Computed values

With HISS, we obtain for the (001) surface of ZrAuAl2 [No. 63] (13.4 Å thin film) (remark: doubtful: it includes the strain energy of another functional's geometry) a surface energy of 1.82 J/m².

With r2SCAN meta-GGA, we obtain for Sc3RuPt2 [No. 123] a lattice constant a of 3.308 Å, a lattice constant c of 9.391 Å, a density of 10.12 g/cm³, a mean distance to the nearest neighbour of 2.794 Å and a shortest distance between two atoms of 2.782 Å.

Calculations on the (10-10) surface of Mg2Cu3P [No. 194] (4.3 Å thin film) with PET-OMat-S (machine-learned potential) yield a surface energy of 1.14 J/m².

Calculations on a (10-10) film of Mg5Bi (about 8 Å thick ({11-20} on the underlying hexagonal axes)) with DFT (PBEsol) yield a work function of 3.46 eV.

Calculations on the (100) surface of Ca2CdAsSb [No. 36] (4.4 Å thin film) with DFT (PBEsol) yield a computed smallest direct gap of 0.332 eV.

Calculations on the (100) surface of Ba2MgAsSb [No. 36] (9.5 Å thin film) with r2SCAN+rVV10+SOC (remark: doubtful: it includes the strain energy of another functional's geometry) yield a surface energy of 0.82 J/m².

With DFT-LDA, we obtain for Y3Ge2Si2 [C2/m] (remark: doubtful: it includes the strain energy of another functional's geometry) an energy of formation of -0.82 eV per atom.

Calculations on La3NdS4F4 [No. 107] with HSE12s yield a computed band gap of 2.23 eV.

Calculations on the Sb_{Se} defect (site 2 of 4) in Ta2WMoSe8 [No. 187] (1/32 substitution) with MACE-MPA-0 (machine-learned potential) (remark: doubtful: it includes the strain energy of another functional's geometry) yield a substitution energy of 1.66 eV.

With HSE06 hybrid DFT, we obtain for Ba6Ge2O [No. 14] (remark: doubtful) a computed widest gap near the Fermi level of 0.342 eV and a computed gap between filled and empty levels of 0.342 eV.

With r2SCAN+rVV10, we obtain for HgZnSe2 [Cm] a hole mass (harmonic mean over directions) of 0.093 m_e.

Calculations on the Pb_{Cr} defect (site 2 of 2) in GeCr2VSe6 [No. 146] (1/8 substitution) with r2SCAN meta-GGA yield a density of states within about 0.4 eV of the Fermi level of 0.396 states/eV per atom, a spin polarisation near the Fermi level of 35.54 %, a net spin moment of the cell of 27.6 μB and a largest spin moment on one atom of 3.133 μB.